ZrHfO4 in P-4m2, +1% biaxial strain in the (001) plane by PBEsol → E_strain 3.718 meV atom⁻¹, avg. in-plane stress (+ = tension) 5.738 GPa
Sc3AlN4 in Cmmm, #65, under uniaxial strain of +1% in the [001] direction by r2SCAN → E_strain 1.308 meV atom⁻¹, σ_uniaxial (tensile > 0) 3.908 GPa
DySnPBr in R3m by r2SCAN+rVV10 → total magnetic moment per atom 1.06 μB per atom
Nb4CN3 in Amm2, Amm2 order by LDA → mean atomic volume 10.6 A^3/atom
SrNb3O6 in R3m by MACE-MPA-0 (machine-learned potential) → polycrystalline shear modulus in the Voigt-Reuss-Hill approximation 30.81 GPa, Hill Young's modulus EH 86.33 GPa, elastic stiffness constant C11 248.1 GPa, elastic stiffness constant C12 119.7 GPa, elastic stiffness constant C13 83.89 GPa, elastic stiffness constant C33 243.1 GPa
ScInAlN3 in P3m1, #156 by PBE → bulk elastic modulus 197 GPa
Fe7PtMnNi5 in P4mm, #99 by PBEsol (remark: doubtful) → D_calc 9.934 g cm⁻³, ⟨dNN⟩ 2.478 angstrom, lattice parameter along the a axis 2.519 angstrom, c-axis length 24.61 angstrom, avg. NN distance at the Pt site (12 neighbors) 2.610 angstrom
C15 CaPt2 in Fd-3m by WC → mean atomic volume 18.4 A^3/atom
CsPbSnCl5 in Fmmm, #69 by PBE → harmonic average of the effective mass of holes over crystal directions 2.025 m_0
TiSn3S4Se4 in Cm, #8 by PET-OMAD-S (machine-learned potential) → bulk elastic modulus 37 GPa
pyrochlore indium germanate, +2% isotropic strain within the (001) plane by revPBE (remark: doubtful) → harmonic average of the effective mass of holes over crystal directions 1.750 m_0
Mg2TiSnO6 in R3, #146 by MACE-MPA-0 (machine-learned potential) (remark: without LO-TO splitting) → ω_max(Γ) 661 1/cm
Ba2SrTi3O9 in P4/mmm, #123 by r2SCAN → calculated band gap 2.19 eV
SnGe2SiO8 in Imm2, #44 by HSE06+D3(BJ) → calculated min. direct gap 3.643 eV
AlBP2 in C2/m by LDA (remark: doubtful) → density of states within about 0.2 eV of the Fermi energy 0.051 states/eV per atom
SnSi6C7 in R3m, #160, under uniaxial strain of +1.5% in the [11-20] direction by PET-MAD-S 1.6 (machine-learned potential) → mean atomic volume 11.3 A^3/atom